Relaxed structures from a DFT study of an O vacancy holding one H in amorphous In-Ga-Mg oxide (In:Ga:Mg = 1:1:1)

They can include metastable forms and reference structures, such as a clean host or a free molecule. Learned potentials proposed many of the starting structures, and made any amorphous part.

A periodic cell (Ga22HIn22Mg22O87, charge +1), relaxed in r2SCAN:
154
Lattice="12.4219 0 0 0 12.4219 0 0 0 12.4219" pbc="T T T"
In 1.69 1.087 0.128
O 9.611 2.715 0.19
Mg 9.871 9.163 0.239
Ga 9.053 4.429 0.339
Mg 10.656 0.097 0.538
O 3.528 6.882 0.473
O 8.805 7.401 0.45
O 0.959 5.936 0.648
O 11.197 10.593 0.727
O 8.159 9.946 0.848
Mg 5.75 3.676 1.129
O 11.33 7.924 1.095
O 5.604 8.426 1.205
O 5.965 11.222 1.17
O 1.475 11.585 1.234
In 5.333 0.7 1.372
Mg 1.854 7.665 1.482
Mg 7.504 8.303 1.706
Ga 4.851 6.857 1.794
O 6.038 5.487 1.854
H 7.314 3.043 1.996
O 12.039 3.349 2.039
Mg 9.945 6.759 1.996
O 1.925 1.703 2.133
O 9.039 4.937 2.123
Mg 4.889 9.966 2.342
Ga 7.561 11.028 2.308
O 4.803 2.453 2.421
Mg 0.638 5.036 2.365
O 2.584 4.617 2.523
O 11.051 0.212 2.635
O 2.901 9.468 2.638
O 7.416 0.444 2.807
In 11.174 10.517 2.835
Ga 2.365 11.255 2.761
Ga 3.071 2.902 2.892
O 4.123 11.925 3.027
O 11.383 5.893 3.106
O 8.553 7.499 3.146
In 0.231 1.408 3.271
In 10.48 3.879 3.327
O 1.437 7.007 3.302
O 6.61 9.694 3.309
O 9.158 10.744 3.33
Ga 7.306 2.322 3.39
In 7.392 5.728 3.393
O 4.162 7.019 3.481
Mg 9.342 0.279 3.678
O 9.132 2.26 3.799
Ga 12.156 7.32 3.949
Ga 2.822 5.671 4.098
O 11.849 9.11 4.118
O 1.325 11.993 4.131
Mg 2.848 8.401 4.306
O 7.091 3.999 4.516
In 4.152 0.786 4.642
O 2.796 2.314 4.651
In 7.885 8.827 4.658
O 11.717 2.49 4.782
O 6.097 1.666 4.89
O 4.203 4.575 4.979
O 6.86 6.867 5.15
O 9.845 4.533 5.282
O 1.433 4.569 5.325
Ga 5.646 3.481 5.625
O 2.814 6.895 5.57
O 9.286 0.317 5.741
In 9.738 2.442 5.839
O 11.864 7.066 5.791
In 4.949 6.473 5.911
O 3.054 9.726 5.858
O 9.24 9.225 6.046
In 1.638 11.326 6.095
In 7.243 0.407 6.172
Ga 2.838 3.562 6.197
Mg 11.159 9.048 6.204
O 6.685 10.856 6.152
Mg 7.882 4.903 6.296
Ga 10.757 5.688 6.422
Mg 4.781 10.636 6.445
O 3.694 12.348 6.445
Mg 0.121 3.132 6.486
O 12.029 10.862 6.49
In 1.262 6.16 6.797
O 4.489 2.707 6.924
O 7.941 2.813 6.913
O 5.996 4.833 6.96
O 9.166 6.003 7.231
Mg 8.087 10.059 7.349
In 10.668 12.139 7.316
O 11.018 1.962 7.415
O 1.7 2.479 7.489
O 12.023 4.904 7.535
O 4.451 7.634 7.553
O 2.989 4.891 7.666
Mg 3.501 1.319 8.013
In 2.966 9.155 8.015
O 10.679 8.334 8.111
O 6.759 0.618 8.174
O 7.513 8.418 8.184
O 1.933 11.063 8.195
Ga 9.033 7.463 8.282
O 1.584 7.601 8.256
Ga 4.825 4.108 8.362
O 4.975 10.172 8.387
O 9.15 11.287 8.444
Ga 7.569 2.274 8.635
Mg 3.325 6.372 8.932
In 5.735 7.978 9.118
Ga 5.834 11.68 9.087
O 11.66 0.203 9.204
Ga 10.87 1.952 9.287
O 3.573 2.917 9.435
In 1.584 3.648 9.413
O 5.106 5.713 9.437
Ga 0.655 11.479 9.445
O 6.235 3.199 9.52
O 4.432 0.32 9.633
O 9.044 2.078 9.719
Ga 11.084 8.741 9.814
Mg 10.908 5.373 9.914
O 9.246 6.535 9.893
O 11.764 3.429 9.977
O 3.462 8.075 10.005
O 0.139 9.803 10.142
O 1.976 5.595 10.249
Mg 1.341 7.609 10.228
O 7.031 11.023 10.328
Ga 8.948 11.171 10.283
O 11.868 7.136 10.547
O 9.696 9.497 10.734
Mg 6.018 4.772 10.809
In 4.787 2.113 10.926
O 6.616 7.92 10.994
Mg 3.563 11.693 11.047
O 1.637 11.867 10.962
Ga 8.119 6.858 11.299
Mg 8.333 1.628 11.622
O 9.239 12.343 11.629
O 1.54 3.163 11.716
O 7.663 5.055 11.748
O 4.339 10.075 11.705
Ga 3.576 8.449 11.798
O 4.584 4.073 12.019
In 6.428 9.871 11.988
In 2.662 4.946 12.147
O 10.749 5.124 12.056
O 1.697 8.584 12.139
O 12.079 1.131 12.243
In 0.63 10.366 12.217
O 3.781 0.805 12.3
O 6.424 1.934 12.308
In 11.765 3.155 12.286
Ga 11.849 6.645 12.347

A periodic cell (Ga22HIn22Mg22O87, charge +1), relaxed in HSE06:
154
Lattice="12.4219 0 0 0 12.4219 0 0 0 12.4219" pbc="T T T"
In 1.682 1.085 0.144
O 9.597 2.738 0.175
Mg 9.86 9.163 0.236
Ga 9.038 4.447 0.345
O 3.549 6.877 0.408
O 8.782 7.409 0.448
Mg 10.673 0.073 0.53
O 0.973 5.935 0.647
O 11.215 10.577 0.726
O 8.146 9.96 0.839
Mg 5.733 3.672 1.127
O 11.291 7.915 1.103
O 5.618 8.436 1.204
O 5.953 11.237 1.173
O 1.496 11.587 1.235
In 5.312 0.708 1.365
Mg 1.917 7.627 1.502
Ga 4.861 6.855 1.736
Mg 7.507 8.322 1.712
O 6.031 5.479 1.847
H 7.296 3.047 2.007
O 12.01 3.361 2.042
Mg 9.915 6.755 2.001
O 1.895 1.712 2.144
O 9.017 4.936 2.131
Mg 4.899 9.97 2.35
Ga 7.558 11.041 2.304
O 4.784 2.455 2.396
Mg 0.624 5.037 2.366
O 2.559 4.601 2.534
O 11.065 0.194 2.635
O 2.926 9.506 2.667
O 7.434 0.452 2.801
In 11.15 10.501 2.822
Ga 2.378 11.28 2.774
Ga 3.061 2.894 2.897
O 4.126 11.968 3.038
O 11.365 5.896 3.108
O 8.518 7.482 3.153
In 0.219 1.395 3.279
In 10.464 3.893 3.327
O 1.413 7.016 3.305
O 6.615 9.719 3.312
O 9.16 10.759 3.3
Ga 7.328 2.308 3.396
In 7.345 5.732 3.405
O 4.077 7.025 3.362
Mg 9.35 0.273 3.671
O 9.153 2.254 3.802
Ga 12.14 7.327 3.941
Ga 2.848 5.683 4.069
O 11.812 9.11 4.108
O 1.346 12.005 4.152
Mg 2.869 8.406 4.298
O 7.121 4.001 4.529
In 4.165 0.787 4.671
O 2.839 2.325 4.661
In 7.833 8.793 4.665
O 11.746 2.475 4.79
O 6.114 1.666 4.898
O 4.24 4.594 4.958
O 6.734 6.932 5.083
O 9.881 4.493 5.304
O 1.468 4.576 5.33
O 2.85 6.898 5.547
Ga 5.654 3.488 5.609
O 9.29 0.305 5.744
In 9.785 2.406 5.831
O 11.865 7.067 5.784
O 3.053 9.725 5.877
In 4.934 6.437 5.988
O 9.208 9.22 6.017
In 1.629 11.303 6.099
In 7.257 0.406 6.184
Ga 2.867 3.584 6.197
Mg 11.128 9.05 6.186
O 6.666 10.876 6.181
Mg 7.941 4.79 6.332
Ga 10.774 5.683 6.42
Mg 0.145 3.145 6.482
Mg 4.767 10.649 6.48
O 12.018 10.857 6.483
O 3.68 12.356 6.46
In 1.283 6.163 6.768
O 4.506 2.713 6.915
O 7.997 2.782 6.93
O 6.042 4.814 6.958
O 9.165 6.015 7.189
Mg 8.09 10.058 7.341
In 10.673 12.125 7.327
O 11.039 1.935 7.418
O 1.716 2.531 7.515
O 12.055 4.902 7.5
O 3.099 4.932 7.611
O 4.454 7.649 7.581
Mg 3.523 1.345 8.015
In 2.952 9.143 8.02
O 10.661 8.346 8.113
O 6.76 0.619 8.177
O 1.583 7.578 8.234
O 7.52 8.415 8.176
O 1.908 11.028 8.192
Ga 9.032 7.45 8.271
Ga 4.838 4.118 8.358
O 4.971 10.176 8.412
O 9.151 11.283 8.445
Ga 7.576 2.263 8.645
Mg 3.339 6.37 8.936
In 5.749 8.002 9.113
Ga 5.837 11.684 9.096
O 11.669 0.193 9.206
Ga 10.87 1.944 9.285
O 3.577 2.931 9.436
In 1.569 3.616 9.444
O 5.129 5.723 9.437
O 6.239 3.196 9.515
Ga 0.654 11.46 9.457
O 4.436 0.328 9.639
O 9.049 2.062 9.723
Ga 11.082 8.738 9.816
O 9.235 6.531 9.887
O 11.751 3.426 9.983
Mg 10.887 5.373 9.981
O 3.405 8.082 9.996
O 1.978 5.565 10.221
Mg 1.33 7.578 10.204
O 0.135 9.793 10.161
O 7.029 11.031 10.342
Ga 8.943 11.166 10.286
O 11.863 7.133 10.562
O 9.699 9.498 10.735
Mg 6.019 4.764 10.807
In 4.784 2.119 10.923
O 6.617 7.947 10.978
Mg 3.559 11.704 11.05
O 1.633 11.857 10.97
Ga 8.106 6.872 11.293
Mg 8.338 1.62 11.632
O 9.249 12.341 11.629
O 1.526 3.163 11.713
O 7.66 5.072 11.739
O 4.334 10.076 11.691
Ga 3.546 8.464 11.775
O 4.576 4.073 12.011
In 6.416 9.88 11.997
In 2.657 4.942 12.123
O 10.753 5.132 12.078
O 1.689 8.579 12.178
In 0.648 10.359 12.233
O 3.767 0.822 12.292
O 12.079 1.141 12.263
O 6.413 1.928 12.301
In 11.745 3.151 12.304
Ga 11.857 6.656 12.371

A periodic cell (Ga22In22Mg22O88), relaxed in r2SCAN:
154
Lattice="12.4219 0 0 0 12.4219 0 0 0 12.4219" pbc="T T T"
In 1.71 1.181 0.1
O 9.549 2.669 0.181
Mg 9.89 9.193 0.224
Mg 10.669 0.126 0.504
O 3.581 6.961 0.455
O 8.785 7.483 0.453
Ga 8.386 3.965 0.725
O 1.073 6.022 0.669
O 11.232 10.626 0.734
O 8.169 10.032 0.826
O 11.358 7.952 1.058
O 1.571 11.624 1.148
In 5.667 0.955 1.169
O 5.6 8.593 1.197
O 5.94 11.35 1.175
Mg 5.333 3.976 1.525
Mg 1.884 7.766 1.489
O 7.029 3.031 1.664
Mg 7.514 8.368 1.695
Mg 9.95 6.701 1.85
Ga 4.846 7.058 1.819
O 6.062 5.725 1.908
O 1.863 1.683 2.145
O 12.074 3.393 2.062
O 9.006 4.942 2.181
Mg 0.694 5.09 2.347
Ga 7.544 11.085 2.281
Mg 4.87 10.106 2.354
O 4.688 2.33 2.544
O 2.692 4.621 2.488
O 10.987 0.242 2.588
O 2.815 9.426 2.563
Ga 2.309 11.239 2.745
O 7.452 0.502 2.759
In 11.2 10.562 2.847
Ga 2.952 2.872 2.946
O 11.395 5.924 3.049
O 8.634 7.575 3.108
In 0.15 1.426 3.227
O 4.037 11.74 3.225
In 10.517 3.953 3.334
O 1.444 6.998 3.299
O 6.625 9.738 3.285
O 9.152 10.762 3.344
Ga 7.33 2.392 3.378
In 7.458 5.834 3.43
O 4.178 7.096 3.517
Mg 9.322 0.324 3.654
O 9.146 2.321 3.754
Ga 12.142 7.342 3.914
O 1.129 11.909 4.047
Ga 2.841 5.694 4.103
O 11.854 9.128 4.108
Mg 2.831 8.435 4.294
In 4.231 0.857 4.532
O 7.07 4.042 4.452
In 8.023 8.978 4.574
O 2.747 2.29 4.697
O 11.701 2.539 4.753
O 6.159 1.695 4.889
O 4.242 4.594 4.952
O 1.499 4.611 5.239
O 6.951 6.895 5.196
O 9.821 4.604 5.269
Ga 5.696 3.513 5.641
O 2.843 6.934 5.568
O 9.296 0.376 5.706
In 9.72 2.506 5.817
O 11.868 7.088 5.767
O 3.061 9.755 5.825
In 4.987 6.53 5.876
In 1.661 11.372 6.031
O 9.285 9.292 6.054
O 6.715 10.882 6.104
In 7.265 0.428 6.194
Ga 2.87 3.592 6.182
Mg 11.192 9.058 6.218
Mg 7.884 5.033 6.282
Mg 0.153 3.127 6.438
Ga 10.782 5.706 6.433
Mg 4.788 10.706 6.357
O 3.695 12.411 6.354
O 12.057 10.875 6.488
In 1.287 6.19 6.763
O 4.519 2.746 6.917
O 7.91 2.862 6.872
O 6.009 4.896 6.953
O 11.043 1.985 7.34
O 9.219 5.986 7.302
Mg 8.06 10.036 7.341
In 10.675 12.154 7.268
O 12.109 4.878 7.415
O 1.721 2.514 7.471
O 3.013 4.933 7.629
O 4.497 7.646 7.554
Mg 3.492 1.333 7.955
In 3.023 9.206 7.984
O 10.692 8.324 8.115
O 1.965 11.116 8.138
O 6.752 0.66 8.182
O 1.621 7.648 8.216
O 7.539 8.392 8.2
O 4.999 10.219 8.297
Ga 4.834 4.162 8.352
Ga 9.059 7.445 8.361
O 9.152 11.292 8.378
Ga 7.552 2.334 8.607
Mg 3.336 6.415 8.897
O 11.691 0.247 9.138
Ga 5.817 11.703 9.083
Ga 10.918 1.998 9.205
In 5.768 7.943 9.15
O 3.571 2.976 9.411
In 1.565 3.683 9.416
Ga 0.698 11.538 9.39
O 6.236 3.286 9.47
O 5.089 5.733 9.486
O 4.38 0.322 9.579
O 9.09 2.113 9.597
Ga 11.139 8.77 9.798
O 11.767 3.469 9.93
O 9.214 6.505 9.956
O 3.486 8.118 9.977
Mg 10.847 5.379 10.1
O 0.169 9.87 10.101
O 2.001 5.643 10.221
Mg 1.373 7.652 10.187
Ga 8.967 11.128 10.21
O 7.053 10.966 10.252
O 11.909 7.184 10.521
O 9.731 9.49 10.707
In 4.798 2.116 10.833
Mg 5.975 4.765 10.883
O 1.642 11.958 10.922
O 6.624 7.908 11.036
Mg 3.57 11.786 11.101
Mg 8.461 1.555 11.415
Ga 8.103 6.771 11.387
O 9.371 12.306 11.506
O 4.358 10.137 11.638
O 1.535 3.226 11.689
O 6.548 1.52 11.773
O 7.609 5.009 11.83
Ga 3.592 8.513 11.767
In 6.43 9.938 11.982
O 4.585 4.042 12.125
In 2.678 4.992 12.116
O 10.91 5.181 12.094
O 1.714 8.634 12.096
In 0.649 10.423 12.175
O 3.822 0.922 12.313
O 12.082 1.225 12.29
In 11.662 3.233 12.324
Ga 11.955 6.682 12.333

A periodic cell (Ga22HIn22Mg22O87, net moment 1 μB), relaxed in r2SCAN:
154
Lattice="12.4219 0 0 0 12.4219 0 0 0 12.4219" pbc="T T T"
In 1.567 1.204 0.06
O 8.859 7.377 0.076
Mg 9.734 9.216 0.095
O 9.485 2.565 0.191
Mg 10.536 0.223 0.457
O 3.531 6.961 0.493
O 11.069 10.706 0.509
Ga 8.203 3.783 0.732
O 0.957 6.016 0.701
Mg 7.236 8.106 0.839
O 7.975 9.969 0.803
O 11.149 8.09 1.186
O 1.342 11.65 1.235
O 5.351 8.592 1.266
In 4.965 0.808 1.382
Mg 5.428 3.923 1.412
Mg 1.938 7.779 1.489
O 6.046 11.534 1.52
O 5.988 5.724 1.752
Mg 9.809 6.716 1.781
Ga 4.704 7.008 1.946
H 7.024 2.559 1.998
O 11.978 3.411 1.996
O 1.827 1.729 2.116
O 8.896 4.862 2.118
Mg 0.558 5.115 2.341
Mg 4.83 10.12 2.418
O 11.021 0.131 2.543
O 4.59 2.535 2.468
Ga 7.516 10.888 2.54
O 2.511 4.684 2.605
In 11.124 10.335 2.554
O 8.257 7.568 2.741
O 2.835 9.529 2.686
Ga 2.222 11.289 2.765
Ga 2.848 2.95 2.988
O 11.268 5.973 3.039
O 3.957 12.035 2.996
In 0.13 1.36 3.22
In 10.434 3.923 3.286
In 7.333 5.785 3.342
O 1.408 7.06 3.319
O 9.198 10.612 3.28
O 7.489 0.19 3.605
Ga 7.276 2.179 3.55
O 4.102 7.057 3.631
O 6.384 9.828 3.585
Mg 9.482 0.177 3.748
O 9.145 2.243 3.738
Ga 12.09 7.386 3.865
O 11.877 9.189 4.047
Ga 2.693 5.713 4.218
O 1.304 12.072 4.177
O 7.002 4.011 4.423
Mg 2.761 8.443 4.363
In 7.859 8.708 4.498
In 4.076 0.866 4.656
O 2.707 2.378 4.742
O 11.724 2.501 4.729
O 5.987 1.736 4.99
O 4.135 4.649 5.071
O 6.83 6.849 5.112
O 9.895 4.55 5.245
O 1.377 4.638 5.394
O 9.413 0.325 5.748
Ga 5.604 3.533 5.651
O 2.765 6.963 5.669
O 11.881 7.126 5.724
In 7.287 0.109 5.802
In 9.764 2.458 5.798
O 9.224 9.144 5.885
O 3.035 9.728 5.9
In 4.927 6.525 5.976
Mg 11.14 9.085 6.127
In 1.674 11.353 6.112
Mg 7.878 4.942 6.239
Ga 2.818 3.664 6.329
Ga 10.723 5.794 6.347
O 6.703 10.654 6.28
Mg 0.161 3.178 6.421
Mg 4.79 10.568 6.38
O 3.758 12.338 6.422
O 12.103 10.832 6.54
O 8.061 3.002 6.864
O 9.084 6.249 6.938
In 1.218 6.288 6.901
O 4.46 2.816 6.999
O 6.019 4.871 6.972
Mg 8.196 9.913 7.317
In 10.787 12.213 7.272
O 11.116 2.045 7.351
O 1.7 2.497 7.519
O 11.938 5.084 7.587
O 4.513 7.636 7.684
O 6.858 0.573 7.836
O 2.741 4.974 7.78
Mg 3.53 1.341 8.016
O 10.705 8.312 8.042
In 3.006 9.231 8.113
O 2.047 11.226 8.208
Ga 9.11 7.361 8.349
O 9.32 11.2 8.28
Ga 7.653 2.175 8.429
O 1.641 7.709 8.389
O 7.65 8.412 8.441
O 4.959 10.183 8.361
Ga 5.068 4.051 8.5
Ga 5.894 11.741 8.848
Mg 3.387 6.416 9.014
O 11.708 0.283 9.18
Ga 10.97 2.046 9.215
In 5.797 8.176 9.245
O 6.366 2.996 9.446
In 1.709 3.718 9.439
Ga 0.725 11.6 9.409
O 4.538 0.357 9.539
O 9.132 1.92 9.547
O 3.645 2.933 9.47
O 5.089 5.601 9.513
Mg 11.406 5.47 9.564
O 9.538 6.112 9.632
Ga 11.244 8.808 9.685
O 11.84 3.502 9.949
O 0.229 9.926 10.039
O 7.137 10.969 9.992
Ga 9.052 11.113 10.069
O 3.537 8.255 10.206
O 1.996 5.691 10.321
Mg 1.522 7.752 10.409
O 11.963 7.252 10.49
O 9.815 9.512 10.594
In 4.938 2.181 10.896
Mg 3.611 11.765 10.949
O 1.66 11.956 10.969
Mg 5.925 5.519 11.239
Mg 8.333 1.585 11.344
O 6.072 7.609 11.282
Ga 9.14 5.989 11.389
O 9.013 12.194 11.573
O 1.509 3.269 11.741
O 7.739 4.837 11.673
O 4.721 10.378 11.699
Ga 4.5 8.511 11.87
O 6.438 1.127 12.005
In 6.748 11.233 12.008
O 11.951 1.294 12.149
O 4.63 4.12 12.095
O 10.824 5.387 12.105
O 3.667 0.942 12.204
In 2.639 5.028 12.202
In 0.572 10.438 12.155
In 11.599 3.348 12.265
O 1.212 8.511 12.271
Ga 12.027 7.014 12.366

A periodic cell (Ga22HIn22Mg22O87, net moment 1 μB), relaxed in HSE06:
154
Lattice="12.4219 0 0 0 12.4219 0 0 0 12.4219" pbc="T T T"
In 1.57 1.211 0.066
O 8.839 7.386 0.092
Mg 9.74 9.215 0.096
O 9.472 2.6 0.165
Mg 10.571 0.188 0.453
O 3.534 6.953 0.476
O 11.102 10.684 0.531
Ga 8.202 3.814 0.712
O 0.96 6.006 0.689
O 7.981 9.99 0.813
Mg 7.266 8.134 0.927
O 11.14 8.065 1.163
O 5.359 8.577 1.249
O 1.377 11.651 1.229
In 4.969 0.82 1.382
Mg 5.439 3.923 1.378
Mg 1.936 7.742 1.476
O 6.051 11.553 1.529
O 5.976 5.712 1.779
Mg 9.801 6.721 1.793
Ga 4.699 7 1.929
H 6.989 2.509 2.026
O 11.942 3.427 1.978
O 1.799 1.747 2.121
O 8.885 4.867 2.127
Mg 0.541 5.106 2.322
O 4.575 2.556 2.425
Mg 4.843 10.115 2.402
O 11.035 0.126 2.553
O 2.477 4.68 2.629
In 11.108 10.342 2.569
Ga 7.519 10.911 2.555
O 2.866 9.552 2.703
O 8.249 7.557 2.766
Ga 2.246 11.302 2.766
Ga 2.848 2.951 2.983
O 11.265 5.974 3.042
O 3.968 12.07 3.001
In 0.136 1.342 3.237
In 10.427 3.928 3.285
O 1.402 7.078 3.317
O 9.2 10.642 3.274
In 7.317 5.776 3.354
O 7.497 0.2 3.631
Ga 7.284 2.181 3.568
O 4.074 7.051 3.6
O 6.395 9.824 3.565
O 9.152 2.249 3.747
Mg 9.488 0.188 3.755
Ga 12.092 7.382 3.871
O 11.843 9.177 4.036
Ga 2.689 5.72 4.213
O 1.327 12.068 4.186
O 7.016 4.009 4.439
Mg 2.784 8.443 4.357
In 7.824 8.694 4.511
In 4.068 0.862 4.678
O 2.734 2.389 4.737
O 11.74 2.486 4.727
O 5.976 1.739 4.989
O 4.139 4.662 5.079
O 6.78 6.866 5.09
O 9.929 4.529 5.257
O 1.379 4.641 5.411
Ga 5.593 3.537 5.642
O 2.772 6.962 5.666
O 11.88 7.125 5.726
In 7.292 0.115 5.809
O 9.413 0.325 5.758
In 9.786 2.446 5.797
O 9.2 9.145 5.87
O 3.043 9.725 5.911
In 4.92 6.508 6.001
Mg 11.118 9.086 6.112
In 1.666 11.323 6.112
Ga 2.816 3.675 6.334
Mg 7.896 4.895 6.263
O 6.69 10.669 6.27
Mg 0.168 3.173 6.418
Ga 10.732 5.79 6.353
Mg 4.781 10.586 6.403
O 3.739 12.342 6.433
O 12.087 10.838 6.506
O 8.095 2.98 6.877
O 9.083 6.241 6.924
In 1.225 6.288 6.905
O 4.455 2.824 6.998
O 6.031 4.856 6.965
O 11.125 2.032 7.346
Mg 8.195 9.93 7.304
In 10.788 12.202 7.275
O 1.702 2.514 7.526
O 11.94 5.103 7.6
O 4.521 7.637 7.691
O 6.857 0.566 7.838
O 2.743 4.98 7.781
Mg 3.536 1.354 8.02
O 10.693 8.335 8.039
In 3.008 9.22 8.12
O 2.019 11.179 8.2
Ga 9.108 7.371 8.323
O 9.318 11.204 8.286
Ga 7.664 2.159 8.436
O 1.645 7.705 8.383
O 7.652 8.425 8.417
O 4.967 10.185 8.372
Ga 5.071 4.033 8.496
Ga 5.894 11.747 8.863
Mg 3.393 6.416 9.017
O 11.728 0.282 9.16
Ga 10.976 2.038 9.206
In 5.807 8.209 9.219
O 6.363 2.975 9.437
In 1.719 3.718 9.434
Ga 0.73 11.588 9.422
O 4.531 0.351 9.543
O 9.14 1.905 9.549
O 3.645 2.919 9.47
O 5.079 5.575 9.495
Mg 11.393 5.464 9.578
O 9.536 6.148 9.629
Ga 11.24 8.803 9.687
O 11.84 3.49 9.945
O 7.138 10.994 10.014
O 0.207 9.934 10.065
Ga 9.053 11.107 10.076
O 3.514 8.274 10.201
O 2.001 5.681 10.313
Mg 1.524 7.743 10.407
O 11.969 7.252 10.483
O 9.813 9.507 10.598
In 4.941 2.179 10.893
Mg 3.615 11.774 10.968
O 1.665 11.951 10.975
Mg 5.917 5.533 11.209
O 6.046 7.614 11.221
Mg 8.349 1.564 11.353
Ga 9.129 6.02 11.381
O 9.048 12.189 11.578
O 1.514 3.265 11.73
O 7.729 4.876 11.666
O 4.722 10.381 11.712
Ga 4.503 8.51 11.849
O 6.436 1.12 11.995
In 6.737 11.226 12.021
O 4.623 4.131 12.077
O 10.819 5.384 12.061
O 3.67 0.954 12.211
O 11.957 1.299 12.167
In 2.637 5.022 12.181
In 0.6 10.427 12.17
In 11.578 3.341 12.26
O 1.217 8.504 12.275
Ga 12.022 6.998 12.355

A periodic cell (Ga22HIn22Mg22O87, charge -1), relaxed in r2SCAN:
154
Lattice="12.4219 0 0 0 12.4219 0 0 0 12.4219" pbc="T T T"
In 1.641 1.218 0.117
O 9.472 2.627 0.134
O 8.866 7.364 0.086
Mg 9.725 9.196 0.078
Mg 10.596 0.137 0.466
O 3.505 6.949 0.512
O 11.117 10.64 0.493
Ga 8.234 3.876 0.659
O 0.929 6.017 0.711
Mg 7.207 8.062 0.823
O 7.968 9.92 0.763
H 6.871 3.219 1.027
O 11.134 8.071 1.215
O 5.316 8.62 1.239
O 1.403 11.655 1.222
In 5.296 0.982 1.496
Mg 5.239 4.04 1.518
Mg 1.916 7.772 1.51
O 6.034 11.471 1.509
O 5.986 5.799 1.731
Mg 9.777 6.719 1.819
O 11.89 3.417 1.967
Ga 4.683 7.061 1.963
O 8.862 4.882 2.09
O 1.727 1.736 2.168
Mg 0.472 5.096 2.329
Mg 4.802 10.151 2.422
O 10.976 0.022 2.541
In 11.116 10.206 2.526
Ga 7.492 10.766 2.521
O 4.439 2.658 2.571
O 2.392 4.687 2.65
O 2.818 9.519 2.689
O 8.24 7.555 2.77
Ga 2.258 11.307 2.773
O 3.975 12.025 3.046
Ga 2.715 2.955 3.07
O 11.22 5.951 3.064
In 0.06 1.257 3.23
O 9.194 10.459 3.246
Ga 7.159 1.81 3.274
In 10.332 3.853 3.251
O 1.378 7.075 3.339
In 7.288 5.803 3.376
O 4.062 7.036 3.638
O 6.342 9.725 3.564
O 9.019 2.145 3.66
O 7.504 12.362 3.709
Mg 9.466 0.026 3.779
Ga 12.063 7.343 3.901
O 11.859 9.146 4.083
Ga 2.638 5.706 4.235
O 1.251 12.016 4.165
Mg 2.736 8.438 4.373
O 6.997 4.099 4.473
In 7.843 8.71 4.542
In 4.094 0.909 4.647
O 11.654 2.434 4.696
O 2.611 2.329 4.816
O 6.026 1.699 4.99
O 4.087 4.629 5.085
O 6.773 6.909 5.141
O 9.892 4.488 5.236
O 1.33 4.614 5.431
Ga 5.617 3.518 5.611
In 9.682 2.404 5.743
O 2.727 6.95 5.683
O 11.86 7.083 5.75
O 9.409 0.276 5.761
In 7.266 0.095 5.856
O 9.223 9.138 5.923
O 3.031 9.713 5.913
In 4.894 6.504 5.982
Mg 11.143 9.074 6.13
In 1.69 11.358 6.106
Mg 7.849 4.917 6.236
Ga 2.806 3.643 6.345
Ga 10.716 5.725 6.35
O 6.7 10.617 6.291
Mg 0.147 3.112 6.376
Mg 4.786 10.564 6.376
O 3.755 12.337 6.408
O 12.115 10.824 6.538
O 8.047 2.987 6.889
O 9.077 6.235 6.899
In 1.191 6.265 6.931
O 4.461 2.796 6.986
O 5.989 4.864 6.982
O 11.079 2.039 7.312
Mg 8.189 9.914 7.346
In 10.803 12.203 7.275
O 1.679 2.478 7.549
O 11.916 5.073 7.63
O 4.486 7.618 7.695
O 2.732 4.956 7.796
O 6.845 0.551 7.885
Mg 3.544 1.319 8.019
O 10.729 8.323 8.036
In 3.002 9.229 8.127
O 2.055 11.229 8.204
Ga 9.134 7.365 8.299
O 9.34 11.192 8.293
O 1.626 7.709 8.4
O 7.656 8.389 8.446
O 4.96 10.162 8.364
Ga 7.637 2.165 8.453
Ga 5.063 4.045 8.498
Ga 5.875 11.713 8.895
Mg 3.369 6.404 9.022
O 11.743 0.309 9.165
Ga 10.966 2.055 9.171
In 5.799 8.124 9.234
In 1.707 3.687 9.441
Ga 0.764 11.638 9.42
O 9.14 1.906 9.535
O 3.656 2.921 9.483
O 6.358 3.008 9.46
O 5.077 5.6 9.522
O 4.525 0.346 9.569
Mg 11.417 5.462 9.616
O 9.555 6.127 9.594
Ga 11.265 8.829 9.675
O 11.843 3.473 9.958
O 0.238 9.966 10.046
O 7.158 10.944 9.999
Ga 9.069 11.097 10.08
O 3.517 8.218 10.216
O 1.959 5.676 10.32
Mg 1.519 7.74 10.42
O 11.965 7.28 10.496
O 9.815 9.48 10.582
In 4.952 2.174 10.928
O 1.707 11.999 10.977
Mg 3.652 11.827 11.06
Mg 8.393 1.533 11.335
Mg 5.902 5.516 11.254
Ga 9.15 6.026 11.344
O 6.064 7.596 11.285
O 7.741 4.898 11.625
O 4.72 10.35 11.634
O 9.109 12.171 11.574
O 1.519 3.254 11.749
O 6.517 1.058 11.881
Ga 4.485 8.501 11.857
O 10.841 5.381 12.015
In 6.712 11.198 12.003
O 4.604 4.148 12.117
O 11.997 1.262 12.223
In 2.61 5.032 12.203
In 0.629 10.452 12.151
O 3.789 0.971 12.349
In 11.587 3.308 12.252
O 1.207 8.506 12.282
Ga 12.011 7.017 12.367
